At the r2SCAN level, RhIrSi2 [P21] (no spin) shows an E_f of -0.7 eV per atom.